{"compound": "orthorhombic Li₂Mn₃F₁₂", "space_group": "Cmm2", "method": "r²SCAN+U", "atomic volume [Å³/atom]": 11}
{"compound": "cubic IrPTe", "space_group": "P2₁3", "method": "DFT (r2SCAN)", "volumetric mass density [g/cm³]": 10.45, "decomposition energy ΔEd (compound minus competing phases) [meV/atom]": 7, "E_coh [eV atom⁻¹]": 4.84}
{"compound": "triclinic AlCrVO₇", "space_group": "P1", "method": "r²SCAN+U", "enthalpy of formation [eV atom⁻¹]": -2.3}
{"compound": "Li5AlS4", "space_group": "P21/m", "method": "DD-r²SCANH", "calculated electronic band gap [eV]": 5.7}